Calculated properties

At the vdW-DF level, trigonal Ti3CoIr2Si3 (titanium cobalt iridium silicide) (P3m1) (cell parameters taken from Ti3CoNi2Si3) shows a DOS near EF (about ±0.2 eV) of 0.756 states/eV per atom.
According to r2SCAN+SOC, tetragonal Rh4Zn3Bi intermetallic (I4/mmm) has a DOS near EF (about ±0.2 eV) of 0.229 states/eV per atom.
At the DFT-HSE06 level, rhombohedral Ni3Te4 (nickel telluride) (R-3m) shows a DOS near EF (about ±0.2 eV) of 0.524 states/eV per atom.
At the DFT-HSE06 level, Y3Co2In4 (P-6) shows a DOS near EF (about ±0.2 eV) of 0.495 states/eV per atom.
At the DFT-HSE06 level, tetragonal La2Ru2GaSi (lanthanum ruthenium gallium silicide) (P4mm) shows a DOS near EF (about ±0.2 eV) of 0.688 states/eV per atom.
At the DFT-r2SCAN level, monoclinic CoMo2Si2 (cobalt molybdenum silicide) (C2/m) (cell parameters taken from CoTi2Si2) shows a DOS near EF (about ±0.2 eV) of 0.790 states/eV per atom.
According to HSE12, cubic ZrCu4Ga intermetallic (F-43m) has a DOS near EF (about ±0.2 eV) of 0.450 states/eV per atom, a stiffness matrix element C11 of 122.0 GPa, a stiffness matrix element C12 of 134.3 GPa and a stiffness matrix element C44 of 60.02 GPa.
According to DFT-HSE06, tetragonal PbNiBiF (lead nickel bismuth fluoride) (P4/nmm) (+1.5% strain along the [001] axis, no transverse cell relaxation) (remark: doubtful: the k-mesh, or the interpolation on it, may be too coarse) has a DOS near EF (about ±0.2 eV) of 0.367 states/eV per atom.